Computed values

With r2SCAN+U, we obtain for GaTi3O6 (Cmmm) a total magnetic moment per atom of 0.0 μB/atom. Calculations on La4Ni3O10 (Cmce) with DFT (r2SCAN) (remark: the magnetic order is undecided) yield a total magnetic moment per atom of 0.2 μB/atom. With DFT (r2SCAN), we obtain for Cu3AlO6 (Pmma) (remark: the magnetic order is undecided) a total magnetic moment per atom of 0.1 μB/atom. Calculations on BiCs3PtSr (Pmn2_1) with r2SCAN+rVV10 yield a total magnetic moment per atom of 0.0 μB/atom. Calculations on BaF6MgV (P312) with r2SCAN+U (remark: the magnetic order is undecided) yield a total magnetic moment per atom of 0.3 μB/atom. With DFT (r2SCAN), we obtain for Ir3Te (P4/nmm) a total magnetic moment per atom of 0.0 μB/atom. With r2SCAN+rVV10, we obtain for Zn3HfS5 (Pmma) a total magnetic moment per atom of 0.0 μB/atom. Calculations on MgO3Si (C2/m) with DFT (r2SCAN) yield a total magnetic moment per atom of 0.0 μB/atom. Calculations on Br12Cl12Cs7KMn4Tl4 (Cm) with r2SCAN+rVV10 yield a total magnetic moment per atom of 0.0 μB/atom. Calculations on Ga4Sb2SnTe (I-42m) with r2SCAN+rVV10 yield a total magnetic moment per atom of 0.0 μB/atom. With r2SCAN+rVV10, we obtain for Pb3PoS2 (R-3m) a total magnetic moment per atom of 0.0 μB/atom. With r2SCAN+rVV10, we obtain for BiCu2V (P4/mmm) a total magnetic moment per atom of 0.0 μB/atom. With r2SCAN+U, we obtain for Cu3O6Sm2 (C2/m) (remark: 4f moments left out) a total magnetic moment per atom of 0.0 μB/atom. With r2SCAN+rVV10, we obtain for K18P5Sb (P-6m2) a total magnetic moment per atom of 0.0 μB/atom. With r2SCAN+rVV10, we obtain for AgInSe4Zn2 (I-42m) a total magnetic moment per atom of 0.0 μB/atom. Calculations on Cr3SiSr (R-3m) with DFT (r2SCAN) yield a total magnetic moment per atom of 0.0 μB/atom.